First-principles data

Q: What does LAK on r²SCAN geometries give for an O atom (bonded to 2 Ga and 2 Zn; 3.23 Å from the defect) at interstitial H (charge -1; as a hydroxyl; nearest metals Zn at 2.4 Å, In at 2.6 Å, In at 2.6 Å, Zn at 2.8 Å and In at 3.2 Å) in InGaZnO$_{4}$ in the amorphous phase (remark: such values missed their lab check; a learned potential made the glass; it may ionize in a larger cell; metals trap two of the electrons, and in HSE06 such forms are almost never as stable as charge +1; includes a lasting rearrangement of the glass)?
A: The quadrupole coupling C_Q of ¹⁷O is -2.97 MHz.